orthorhombic ZnNb2S4 (space group Pmc2_1) by r2SCAN+rVV10 → net magnetic moment 0.00 μB per atom
orthorhombic BrF3 (bromine trifluoride) (space group P2_12_12_1) by r2SCAN+D4 → net magnetic moment 0.00 μB per atom
trigonal LiTi2N3 (space group P-3m1) by r2SCAN+D4 → net magnetic moment 0.00 μB per atom
orthorhombic Lu2ScRuC4 (space group Immm) by r²SCAN → net magnetic moment 0.00 μB per atom